Simulation summary

short-circuited Mo(110)/HfO2(001)/Mo(110) capacitor with a polar Pca2_1 film, 8 cation planes thick, bcc Mo strained to fit the film, abrupt single-domain model, polarization counted from cubic fluorite, with 1 O removed for each outermost cation at its top interface, polarized away from the top interface / LDA on r²SCAN+rVV10 geometries (remark: the same calculation in HSE06 missed its lab check) / n-type SBH (polarization away from the interface): 1.32 eV / electron barrier Φ_e at the interface with positive bound polarization charge: 2.01 eV / hole Schottky barrier height with polarization pointing away from the interface: 3.02 eV / hole Schottky barrier height with polarization pointing toward the interface: 2.32 eV
Ag in Fm-3m, Ni migration by the vacancy mechanism, on Ag's site, paired with a vacancy of Ag / DFT-r2SCAN (remark: not checked against measurements) / barrier to long-range 3D migration: 0.82 eV / maximum saddle-point energy of the dopant-moving jumps, with the lowest dopant–vacancy pair as zero: 0.82 eV / solute–vacancy binding enthalpy at 0 K (positive when the pair is bound): 0.02 eV
molybdenum nitride (Mo2N) in I4_1/amd, Pd interstitial migration / RPBE on r²SCAN geometries (remark: not checked against measurements; the host's order may not be its lowest; the perfect host can distort, which makes this less sure; a lower, disordered structure isn't counted) / migration energy in the (001) plane: 2.04 eV / barrier to long-range 3D migration: 2.09 eV / dissolution energy of Pd at the rate-limiting saddle point (reference: bulk palladium): 5.97 eV
aluminum arsenide (AlAs), vacancy on the As sublattice next to a Te atom occupying an As lattice site, charge 0, atom: Al with 2 As at 2.48 to 2.49 Å, 1 Al at 2.72 Å and 1 Te at 3.10 Å, 2.0 Å from the defect / DFT-r2SCAN (remark: leaves out electrons in basins with no nucleus) / QTAIM atomic charge of Al in the ground state: 1.03 e / Δq_Bader(Al) relative to the pristine bulk: -0.96 e
gallium phosphide (GaP), Pt atom occupying a Ga lattice site, μ_tot(q = 0) = 1 μB, μ_tot(q = -1) = 0 μB / DFT-r2SCAN (remark: the spin is unsure; a lower electronic state was found; such barriers missed their lab check, and real ones can be far lower) / Marcus-theory energy barrier to electron capture, initial charge 0: 1.27 eV / Marcus hole-capture barrier, q = -1: 0.46 eV
quartz (SiO2) in P3_221, Tc atom occupying a Si lattice site, charge +1, spin 1, about C2 symmetry, nucleus: O with 2 Si at 1.60 to 1.62 Å, 4.1 Å from the atom with the most spin, mean of 2 alike / DD-PBE0 on HSE06 geometries / isotropic ¹⁷O HFCC: -0.68 MHz / uniaxial hyperfine constant b of the oxygen-17 nucleus (A∥ = a + 2b): -0.29 MHz / nuclear quadrupole coupling constant of ¹⁷O: -5.34 MHz / integrated spin magnetization in the atom's Voronoi volume: 0.002 electrons
wurtzite ZnO(10-10) fluorinated to 11.9 F/nm², surface Zn atom (bonded to 2 O and F, and to 2 Cl of the adsorbate; 1.5 Å below the adsorbate-free surface's top heavy atom) beside reacted ZrCl4 (split into Cl3F2Zr (with F2 from the slab, on O and Zn) and Cl (on Zn)), surface coverage 0.75 nm⁻² / r²SCAN+rVV10 (remark: the surface is metastable, as it has a lower form; other products may be lower) / shortest Zn-O bond distance: 1.96 Å / largest bond length d(Zn–O): 2.07 Å / Zn-F bond distance: 2.14 Å / d_min(Zn_surf–Cl_ads): 2.30 Å / maximum Zn–Cl bond distance to the adsorbate: 2.56 Å
am-Ga2O3, O atom (bonded to 3 Ga; 2.76 Å from the defect) at an O vacancy (charge +2; the missing O was bonded to 3 Ga; nearest metals Ga at 2.2 Å, Ga at 2.5 Å, Ga at 2.5 Å, Ga at 3.0 Å and Ga at 3.6 Å) / LAK on r²SCAN geometries (remark: such values missed their lab check; a learned potential made the glass; the sign means little, as η is near 1) / C_Q(¹⁷O): -5.28 MHz